Calculated properties

Q: What does Ziman's formula (on r2SCAN's electron-phonon coupling, with PBEsol's spin-orbit correction) give for HfTi3N4 (Cmmm)?
A: The rise of the phonon-limited resistivity with temperature at 300 K in r2SCAN, with any correction for spin-orbit coupling is 0.417 % per K.

Task: estimate the DFT-r2SCAN result for a (211)-oriented surface of tetragonal V2B (I4/m).
Answer: work function 4.6 eV